First-principles data

1. MoPt2-type VPt₂: DFT (r2SCAN) mean E_vac for a set of vacancies 1.89 eV
2. SrCu₂Al₃ [P6/mmm]: DFT (r2SCAN) mean E_vac for a set of vacancies 1.51 eV
3. MnFeGa [P6₃/mmc]: DFT (r2SCAN) mean E_vac for a set of vacancies 0.94 eV
4. half-Heusler MnPtSb: DFT (r2SCAN) mean E_vac for a set of vacancies 1.68 eV